Formula; Symmetry; System; Method; D(E) averaged from about 0.2 eV below to about 0.2 eV above EF [states/eV per atom]
TaMo6; I4/mmm; (100) surface, 7.9 Å film; r2SCAN+SOC; 0.965
MgSc3In; Cmcm; -; LDA (VWN); 1.274
Au3Sb2; R-3m, #166; -; r²SCAN; 0.415
ordered CaGa1.5Al0.5; -; thin film exposing the (010) face, around 9 Å in thickness, indices relative to the ordered structure's axes; r2SCAN-L; 0.528